Calculated properties

According to DFT (r2SCAN), La3Bi (Pm-3m) has a volume of 32.5 Å^3/atom.
At the DFT (LDA) level, Y8C3I9 (C2/m) shows a formation energy from the elements of -1.15 eV per atom.